DFT results

When LuPbO₂F [Pnma] is calculated with r²SCAN+rVV10, the formation energy from the elements is -2.99 eV/atom.
When ZrCl2 [Pnma] is calculated with r²SCAN+D3, the crystal density is 4.00 g/cm^3 and the ΔE vs. competing phases is 45 meV atom⁻¹.